Simulation summary

At the r2SCAN meta-GGA level, Cu(O2)(SeO3) (space group P21/c, monoclinic) shows a total magnetic moment per atom of 0.00 μB/atom.